Simulation summary

* MoNaF$_6$ (C2/m, monoclinic): r2SCAN+U electrons per atom (filled shells, Mo 4d) 3.1, band centre from the valence band top (filled shells, Mo 4d) -5.46 eV, electrons per atom (filled shells, F 2p) 5.5, band centre from the valence band top (filled shells, F 2p) -4.28 eV
* Pd$_3$MgSr$_2$Ge$_4$ (P$\bar{4}$m2, tetragonal): DFT (r2SCAN) absorption of a small sphere in water (400 to 700 nm) 36 μm²/μm³, absorption of a small sphere in water (700 to 1350 nm) 5.2 μm²/μm³
* Co7Ir (Fm-3m): DFT (r2SCAN) mean Bader charge (Co) 0.13 e, mean Bader charge (Ir) -0.90 e
* TiBa$_3$O$_5$ (I4/mcm, tetragonal): DFT (r2SCAN) electron mass (in the ab plane) 1.8 m_e, electron mass (along c) 1.1 m_e